Computed values

GaAlSe$_{3}$ (space group R$\bar{3}$, no. 148) by PBE+D3(BJ) (remark: doubtful: it includes the strain energy of another functional's geometry) => formation energy -0.61 eV per atom
CdNi$_{2}$Br$_{6}$, 2D slab by DFT (PBEsol) => electron affinity χ 5.22 eV
Sr$_{2}$OsGeO$_{6}$ (space group Fm$\bar{3}$m, no. 225) by WC => net spin moment 0.20 Bohr magnetons per atom
Mg$_{2}$CdPb (space group Pmm2, no. 25), -3% biaxial strain in the (100) plane by RPBE (remark: doubtful: the k-mesh, or the interpolation on it, may be too coarse) => DOS near E$_{F}$ (about ±0.2 eV) 0.397 states/eV per atom, average Fermi velocity 9.442 10⁵ m/s